Calculated properties

| Formula | Symmetry | Case | Theory | Electron affinity χ [eV] |
|---|---|---|---|---|
| BaCrO4 | Cmcm | (001) surface, 7.9 Å film | optB88-vdW | 3.93 |